Calculated properties

amorphous In-Ga-Zn oxide (In:Ga:Zn = 10:1:1), O atom (bonded to 1 In and 3 Zn; 3.45 Å from the defect) at an O vacancy holding one H (charge +1; as H on metal; the missing O was bonded to 3 In and 1 Zn; nearest metals In at 2.2 Å, In at 2.3 Å, Zn at 2.7 Å, In at 2.7 Å and Zn at 3.6 Å) | LAK on r2SCAN geometries (remark: such values missed their lab check; a learned potential made the glass) | quadrupole coupling C_Q of ¹⁷O -2.45 MHz
α-cristobalite SiO2(101) with 4.9 single silanols per nm², band of the C-C stretch of CH2 bonded to C and N (2 modes per cell) at the reacting site after the step O-H* + SiMe3(NC4H8) → O-SiMe2(NC4H8)* + CH4, 1.6 nm² cell | PBEsol (remark: the product may have lower forms) | mean length of the stretching bonds 1.532 Å
H₂(ads) → 2 H(ads) on acac-covered Ru(10-15) (2.4 ligands nm⁻²), 1.69 nm² cell, acac: acetylacetonate | harmonic transition-state theory on r2SCAN+rVV10//rev-vdW-DF2 (remark: the same calculation in rev-vdW-DF2 missed its lab check on clean surfaces' barriers; it may split as it lands) | log10 of the forward rate constant in s⁻¹ (200 °C) 12.2 | log10 of the forward rate constant in s⁻¹ (300 °C) 12.4 | log10 of the forward rate constant in s⁻¹ (400 °C) 12.5
Cu (copper) in Fm-3m, foreign Bi atom on the (100) crystal face, unreconstructed, with the step along [011], on the vicinal (9 -1 1) surface with terraces 11.4 Å wide, one Bi per 7.6 Å of step, with Bi in place of a step-edge Cu atom | PBEsol | height above the unrelaxed step edge 0.51 Å | offset from the unrelaxed step edge towards the lower terrace 0.12 Å | shortest Bi-Cu distance 2.66 Å
reaction Ti(CH3CH(CH3)O)* + H* → Ti* + CH3CH(CH3)OH* on Si/Ti-terminated C54-TiSi2(131) (axes a < b < c) | harmonic transition-state theory on optB88-vdW//rev-vdW-DF2 (remark: the same calculation in rev-vdW-DF2 missed its lab check on barriers; the saddle is only one stage's, and another may be higher; DFT didn't follow the whole path) | log10 of the forward rate constant in s⁻¹ (200 °C, per site at unit coverages) -13.0 | log10 of the forward rate constant in s⁻¹ (300 °C, per site at unit coverages) -8.3 | log10 of the forward rate constant in s⁻¹ (400 °C, per site at unit coverages) -5.1 | log10 of the backward rate constant in s⁻¹ (300 °C, per site at unit coverages) 4.2
orthorhombic diantimony triselenide, Zr dopant on a Sb site (Zr_Sb), on the 4c site with 5 Se neighbours at a mean 2.84 Å, with the pure elements as reservoirs | r2SCAN+rVV10 with HSE06 band edges (remark: not checked against measurements) | formation energy with Fermi level in mid gap -3.10 eV | most stable charge with Fermi level in mid gap 1 e
GaN (gallium mononitride), pair made of an Al dopant on a Ga site and a F dopant on a N site (Al_Ga–F_N), charge +1, spin 1/2, about Cs symmetry, nucleus: N with 4 Ga at 1.94 to 1.95 Å, 1.94 Å from the atom with the most spin, mean of 2 alike | HSE06 (remark: this charge is never the stable one) | isotropic ¹⁴N hyperfine coupling a 18.7 MHz | axial ¹⁴N hyperfine coupling b (A∥ = a + 2b) 2.26 MHz | net spin on the atom (in its Voronoi cell) 0.049 electrons | net s spin on the atom (in its PAW sphere) 0.006 electrons | net p spin on the atom (in its PAW sphere) 0.028 electrons
hydroxylated m-HfO₂(001) surface at a bridging OH coverage of 7.6 nm⁻², band of the O-H stretch of hydrogen-bonded OH bonded to two Hf (the lower in wavenumber of 2 such; one mode per cell) at the reacting site after the step O-H* + O-HfCl3* → (O)2HfCl2* + HCl (earlier: HfCl4 binds at O-H and loses Cl as HCl; one surface proton had also moved), 1.1 nm² cell | r2SCAN+rVV10 (remark: such values missed their lab check in r2SCAN+rVV10; the product may have lower forms; rough for a hydrogen-bonded group) | anharmonic wavenumber (Morse estimate) 2703 cm-1
Ga₇AlAs₈ in F-43m, Zr dopant on a Ga site (Zr_Ga), an ordered alloy, on the 24g site with 4 As neighbours at a mean 2.46 Å, with the pure elements as reservoirs | r2SCAN with HSE06 band edges (remark: not checked against measurements) | formation energy with Fermi level in mid gap 0.49 eV | most stable charge with Fermi level in mid gap 1 e
InF₃ + BBr₃ → InBrF₂ + BBr₂F (gas-phase ligand exchange) | ωB97X-D3(BJ) | In-Br distance (new bond in the first product) 2.40 Å | In-Br Mayer bond order (new bond in the first product) 1.11 | Hirshfeld charge on the In in the first product 0.82 e | B-F distance (new bond in the second product) 1.31 Å | B-F Mayer bond order (new bond in the second product) 1.29 | Hirshfeld charge on the B in the second product 0.20 e
monoclinic P21/c Hf₀.₅Zr₀.₅O₂, clamped to the polar phase's (011) plane at +1% biaxial strain, in its own lowest orientation, one quasi-random Hf16Zr16O64 cell | HSE06 on r2SCAN+rVV10 geometries (remark: not checked against measurements) | highest filled level relative to the polar Pca21 film's (aligned at the anions) -0.10 eV | lowest empty level relative to the polar Pca21 film's (aligned at the anions) -0.26 eV
Al₃Zr (zirconium trialuminide) in I4/mmm, freestanding NW (wire axis ∥ [110], D = 0.48 nm), D023 structure, 6 atoms per repeat, as Al4Zr2 | RPBE on rescaled r2SCAN geometries | density of states at the Fermi level 0.762 states/(eV atom)
bare W(110), C atom (in C5H4; bonded to H and 2 C, and to W of the surface; one of 2 alike) of the adsorbed product of the step C5H5* → C5H4* + H* (earlier: Cp is adsorbed alone), coverage 0.88 per nm² | RPBE ΔSCF on r2SCAN+rVV10 geometries (remark: not checked against measurements; the product may have lower forms) | core-level C 1s binding-energy shift (relative to C bonded to H and 2 C in gaseous CpH, C-C 1.35 to 1.46 Å, after adding the adsorbate-free surface's work function) -0.85 eV
loss of one H atom from adsorbed CH₃CH(CH₃)OH to the Mo(110) surface, leaving CH₃CH(CH₃)O* and H*, at a bromine precoverage of 5.3 atoms per nm², 1.12 nm² cell | r2SCAN+rVV10//rev-vdW-DF2 (remark: the same calculation in rev-vdW-DF2 missed its lab check on clean surfaces' barriers) | energy of the transition state less that on the clean surface, both relative to the gas 0.48 eV
polar orthorhombic (Pca21) ZrO2 with Sn on 6.25% of the cation sites, clamped to the polar phase's (001) plane at -2% biaxial strain, in its own lowest orientation, one quasi-random Zr30Sn2O64 cell | PBEsol (remark: not checked against measurements) | energy relative to the polar Pca21 film -20.5 meV per formula unit
amorphous SiO2 between TiN(001) electrodes with 1.7 more O per nm², Si atom (bonded to 3 O at 1.61 to 1.71 Å and 1 Si at 2.46 Å; 1.5 Å from the defect's centre; 3.0 Å into the amorphous SiO2 from the electrode's outer plane) at an O vacancy (3.9 Å into the amorphous SiO2 from the electrode's outer plane) in a stack | r2SCAN ΔSCF (remark: atoms' shifts narrowly missed their lab check; one small model of the interface; the shift's zero is unsure by a few tenths of an eV; the frozen core made Si's shifts 12% too large in test molecules) | core-level Si 2p binding-energy shift (relative to the mean line 3 to 5.5 Å from the metal in the amorphous SiO2 without the defect) -1.22 eV
amorphous Ga2O3, O atom (bonded to 3 Ga; 2.85 Å from the defect) at interstitial H (charge -1; as a hydroxyl; nearest metals Ga at 2.4 Å, Ga at 2.6 Å, Ga at 2.6 Å, Ga at 2.7 Å and Ga at 2.8 Å) | r²SCAN (remark: such values missed their lab check; a learned potential made the glass; metals trap two of the electrons; includes a lasting rearrangement of the glass) | quadrupole coupling C_Q of ¹⁷O 5.05 MHz | field-gradient asymmetry η 0.70
CH₂CH* → C₂H₂* + H* on Co/Si-terminated CoSi₂(110) | rev-vdW-DF2 (remark: not checked against measurements) | reaction energy (each species adsorbed separately) 0.11 eV
Al(C₂H₅)₃ adsorbed on the I-precovered Al-terminated θ-CuAl₂(001) surface (6.2 I atoms/nm²), 1.46 nm² cell | RPBE//rev-vdW-DF2 (remark: the same calculation in rev-vdW-DF2 missed its lab check on clean surfaces; it binds differently on the clean surface) | change in adsorption energy from the clean surface (positive if weaker) 0.28 eV
amorphous In-Zn oxide (In:Zn = 1:1), O atom (bonded to 4 In; 3.80 Å from the defect) at interstitial H (charge +1; as a hydroxyl; nearest metals Zn at 2.5 Å, In at 2.6 Å, In at 2.6 Å, In at 2.7 Å and In at 3.1 Å) | r²SCAN (remark: not checked against measurements; a learned potential made the glass; includes a lasting rearrangement of the glass; without the cell's charged background, about 0.2 eV higher per unit of positive charge; with the core hole its sign may differ) | initial-state O 1s binding-energy shift (relative to its element's mean in the defect-free film) -0.07 eV | initial-state O 1s binding-energy shift (relative to the same atom without the defect) -0.27 eV
Ge–H bond of GeH₂(SiH₃)–H, a SiGe cluster model, cleaved by water with H₃PO₄ assisting, in water, 3 further explicit waters, etchant at 1 mol/L, direct path with no adduct | LC-ωPBE-D3(BJ)/SMD//B3LYP-D4 (remark: this method missed its lab check; ωB97M-V's barriers for Ge and SiGe are far above those from measured etch rates) | Gibbs energy barrier at 25 °C (largest rise from the reactants or any minimum reached first) 157.6 kJ/mol | log10 of the Eyring rate per bond in s⁻¹ (25 °C, 1 mol/L of etchant) -14.8
Ti₂N (dititanium nitride) in P4₂/mnm, Br bound to the Ti vacancy, Br next to 4 N and 5 Ti, including the vacancy's formation, Br taken from HBr with release of H2, removed Ti referred to the pure element | PBEsol on rescaled r2SCAN geometries (remark: not checked against measurements) | solution energy (without zero-point energy) 4.60 eV | solution energy (with zero-point energy from r2SCAN) 4.60 eV
bilayer of PtSSe (Se-Pt-S from the bottom) on PtSSe (S-Pt-Se from the bottom) in AbC BcA stacking, sites lettered from the bottom, anions in capitals | optB86b-vdW (remark: not checked against measurements) | calculated band gap 1.05 eV
amorphous ternary oxide containing indium and gallium in a mole ratio of 1 to 2, Ga atom (bonded to 5 O; 3.61 Å from the defect) at an O vacancy (charge 0; the missing O was bonded to 3 Ga; nearest metals Ga at 1.5 Å, Ga at 1.6 Å, Ga at 2.6 Å, In at 3.1 Å and Ga at 3.4 Å) | LAK on r2SCAN geometries (remark: such values missed their lab check; a learned potential made the glass) | quadrupole coupling C_Q of ⁷¹Ga -17.0 MHz
NbAl₃ (niobium trialuminide) in I4/mmm, vanadium dopant on a Nb site | r²SCAN (remark: not checked against measurements) | solution energy (against bulk V and bulk Nb) 0.71 eV
an O vacancy with added H and F near the interface of nitrided SiO2 on the polar faces of 4H-SiC, 0.9 Å into the amorphous SiO2 from interface 1, the Si face, (0001), of 4H-SiC against nitrided SiO2 | HISS (remark: one site in one model; a metastable level in HSE06; the same calculation in HSE06 missed its lab check) | transition level above valence band of 4H-SiC (+2/+1) 1.85 eV | transition level above valence band of 4H-SiC (+1/0) 0.03 eV
β-Si₃N₄(0001) surface with 6.0 NH₂/nm² and 6.0 NH/nm², reaction N-H* + ZnMe2 → N-ZnMe* + CH4 (first ligand exchange), 1.50 nm² cell | RPBE//r2SCAN+rVV10 (remark: r2SCAN+rVV10 missed its lab check on barriers) | activation barrier (from the adsorbed state) 1.43 eV | transition-state energy (relative to the separated reactants) 1.64 eV | reverse barrier (from the adsorbed products) 1.91 eV | overall barrier (largest rise from any state to a later one, desorption included) 1.64 eV
otherwise clean AlN(10-10), reaction Al(CH3)2* + H* → AlCH3* + CH4(g) (elimination from an adsorbed fragment; the group's CH3 leaves with the other site's H) at two bonded surface atoms (Al-H and N-Al(CH3)2), 1.23 nm² cell | HSE06-D3(BJ)//r2SCAN+rVV10 (remark: its k-points omit Γ, so the gap may be too wide; the saddle covers only a later part of the step; the surface rearranged as it relaxed) | calculated gap of the thin slab with its surface states (at the transition state) 2.49 eV
amorphous ternary oxide containing gallium and zinc in a mole ratio of 1 to 5, O atom (bonded to 4 Zn; 3.32 Å from the defect) at an O vacancy (charge +2; the missing O was bonded to 5 Zn; nearest metals Zn at 2.3 Å, Zn at 2.3 Å, Zn at 2.4 Å, Zn at 2.6 Å and Zn at 2.7 Å) | HSE06 on r2SCAN geometries (remark: such values missed their lab check; a learned potential made the glass; includes a lasting rearrangement of the glass) | quadrupole coupling C_Q of ¹⁷O 3.37 MHz
gaseous SiCl3(acac), name: (acetylacetonato)trichlorosilane | G0W0@ωB97X-D3(BJ)//ωB97X-D3(BJ) | binding energy of occupied level 7 (counted from the highest, with levels of like energy grouped) 11.9 eV | binding energy of occupied level 8 (counted from the highest, with levels of like energy grouped) 12.1 eV | binding energy of occupied level 9 (counted from the highest, with levels of like energy grouped) 12.4 eV | binding energy of occupied level 10 (counted from the highest, with levels of like energy grouped) 13.6 eV | binding energy of occupied level 11 (counted from the highest, with levels of like energy grouped) 13.6 eV | binding energy of occupied level 12 (counted from the highest, with levels of like energy grouped) 14.0 eV
6-atom Sn cluster on the bare TiC(100) surface, lowest form found, unreacted with the surface | PBEsol (remark: the same calculation in r2SCAN+rVV10 missed its lab check; a larger cell may hold a lower, longer shape) | binding energy per atom against isolated adatoms (positive if bound) 0.93 eV | energy to detach one atom as an isolated adatom 0.88 eV | energy to split into adsorbed clusters of 4 and 2 atoms 0.46 eV | energy to split into adsorbed clusters of 3 and 3 atoms 0.67 eV
NbAs (niobium monoarsenide) in I4₁md, freestanding 1.13-nm-thick (112)-oriented thin film, 10 atomic layers, unlike faces with the top one Nb-terminated, with 3.2 N atoms/nm² adsorbed in an ordered layer on the top face, 300 K, current along [11-1] | PBEsol on rescaled r2SCAN geometries (remark: not checked against measurements; functionals differ widely on its moments) | ballistic conductance per width 2.81 G₀/nm | ballistic conductance per cross-sectional area 0.194 ×10¹⁵ S/m² | ratio to the bulk's ballistic conductance per area 5.95 | ratio to the bulk's conductivity (at the same constant relaxation time) 3.33 | ratio to the clean film's ballistic conductance (along the same crystal direction) 0.994